With vdW-DF-cx, we obtain for c-BN a structural energy difference relative to the P63/mmc form of -121.6 meV/atom.
With r²SCAN+rVV10, we obtain for monoclinic InS (C2/m) (remark: doubtful: it includes the strain energy of another functional's geometry) a structural energy difference relative to the P63/mmc form of 0.74 meV/atom.